Simulation summary

crystal; case; theory; remark; result
amorphous In-Ga-Zn-O (In:Ga:Zn = 5:1:6); "O atom (neighbours Ga at 1.88 Å (which has 4 O), Ga at 1.88 Å (4 O), In at 2.37 Å (5 O), In at 2.48 Å (6 O); 2.46 Å from the defect) at interstitial H (charge -1; as H on metal; nearest metals In at 1.8 Å, Ga at 2.2 Å, Zn at 2.6 Å, Zn at 2.7 Å and Ga at 2.9 Å)"; r2SCAN ΔSCF; "not checked against measurements; a learned potential made the glass; usually not the lowest form at this charge; without the cell's charged background, about 0.2 eV higher per unit of positive charge"; O 1s chemical shift in binding energy, referenced to the average of all O sites in the defect-free film 0.66 eV
HfO2 (amorphous, 6.7 surface OH per nm²); O atom (bonded to S, and to Hf of the surface) of intact adsorbed SOCl2, surface concentration Γ = 0.84 nm⁻²; r2SCAN ΔSCF on r2SCAN+rVV10 geometries; "not checked against measurements; one small patch, and a learned potential made the glass; at best metastable, as a reacted form is lower"; "O 1s core-level shift (CLS) from the line of O bound to S in gas-phase SOCl2 -1.63 eV; initial-state contribution to the O 1s core-level shift relative to O bonded to S in gas-phase SOCl2 -0.04 eV; core-hole screening part of the O 1s CLS relative to O bonded to S in an isolated SOCl2 molecule -1.59 eV"
bare Co(0001); "O atom (in CO; bonded to C; one of 2 alike) of the adsorbed product of the step Co(C5H5)(CO)* → Co(C5H5)* + CO* (earlier: CoCp(CO)2 dissociates at its bond to CO), coverage 1.19 per nm²"; PBEsol ΔSCF on r2SCAN+rVV10 geometries; "not checked against measurements; the product may have lower forms"; ΔE_B(O 1s) + Φ(adsorbate-free surface), relative to gaseous (C5H5)Co(CO)2, O bonded to C -1.94 eV
amorphous In-Zn oxide (In:Zn = 1:3); "O atom (neighbours Zn at 1.91 Å (which has 3 O), Zn at 1.98 Å (4 O), Zn at 2.10 Å (4 O), In at 2.36 Å (5 O); 2.61 Å from the defect) at an O vacancy (charge 0; the missing O was bonded to 2 In and 2 Zn; nearest metals Zn at 1.8 Å, In at 2.2 Å, In at 2.2 Å, Zn at 2.4 Å and Zn at 3.1 Å)"; HSE06 ΔSCF on r2SCAN geometries; "not checked against measurements; a learned potential made the glass; it may ionize in a larger cell"; O 1s chemical shift in binding energy, referenced to the average of all O sites in the defect-free film 0.36 eV